amorphous HfO2 with 6.7 OH per 100 Å² of surface, reaction SiMe2(tBu)(NMe2) → SiMe2(tBu)* + NMe2* (with further changes of bonds; SiMe2(tBu)(NMe2) = (tert-butyl)(dimethylamino)dimethylsilane), 1.19 nm² cell, gas at 10 Pa by transition-state theory on optB88-vdW//r2SCAN+rVV10 (remark: r2SCAN+rVV10 missed its lab check on sticking probabilities; a lower path may exist; one patch of a glass that a learned potential made; with estimated vibrations) => base-10 logarithm of the unimolecular rate constant from the adsorbed state in s⁻¹ at 250 °C -9.5
gaseous MoCl2(NH2), name: amidodichloromolybdenum by ωB97M-V//ωB97X-D3(BJ) => spin multiplicity of the ground state 4
substitutional Cl on the O site in amorphous In-Ga-O (In:Ga = 1:2), at an O site originally bonded to Ga at 1.84 Å, Ga at 1.88 Å, In at 2.17 Å by HSE06 (relaxed in HSE06) (remark: a learned potential made the glass; not checked against measurements; one site in one model; includes a lasting rearrangement of the glass) => transition level (+/-) below E_c -0.57 eV
HgCd2 in I4/mmm, r2SCAN structure by GGA-PBEsol => v_F (Fermi-surface average) 13.9 ×10⁵ m/s